DFT results

Task: estimate the r2SCAN meta-GGA result for Hf₇SiO₁₆ in No. 1.
Answer: bulk modulus 172 GPa

Task: estimate the r2SCAN meta-GGA result for ScTi₂O₅ (scandium titanium oxide) in No. 15.
Answer: bulk modulus 198 GPa

Task: estimate the r2SCAN meta-GGA result for InSbO₄ in No. 14.
Answer: bulk modulus 190 GPa

Q: What does r2SCAN+U give for CuV₅O₁₂ (copper vanadium oxide) in No. 5?
A: The bulk modulus is 67 GPa.